Computed values

With r²SCAN, we obtain for an O atom (bonded to 2 In and 2 Ga; 3.73 Å from the defect) at an O vacancy (charge 0; the missing O was bonded to 3 In and 1 Ga; nearest metals In at 1.7 Å, In at 2.2 Å, Ga at 2.2 Å, In at 2.3 Å and Ga at 3.5 Å) in InGaZnO₄ (amorphous) (remark: such values missed their lab check; a learned potential made the glass; it may ionize in a larger cell) a C_Q(¹⁷O) of -1.79 MHz and an EFG tensor asymmetry of 0.53.